DFT results

With DFT-LDA, we obtain for MoFe3La2C4 [C222] (remark: doubtful: it includes the strain energy of another functional's geometry) a formation energy per atom of -0.1 eV per atom.